Calculated properties

1. InNb$_{2}$Ni$_{2}$ (P4$_{2}$/mnm, #136): r2SCAN DOS at E$_{F}$ 0.58 per eV per atom
2. AgPt$_{12}$Sb$_{3}$ (P4/mmm, #123): r2SCAN DOS at E$_{F}$ 0.39 per eV per atom
3. CaYMg2Au4 (P4/mmm): r2SCAN DOS at E$_{F}$ 0.52 per eV per atom
4. O$_{10}$Sr$_{4}$Ta$_{3}$ (I4/mmm, #139): r2SCAN DOS at E$_{F}$ 0.23 per eV per atom